GFN1-xTB (tight binding) run on CSi9 (I-4m2) finished: D(E) averaged from about 0.4 eV below to about 0.4 eV above EF = 0.070 states/eV per atom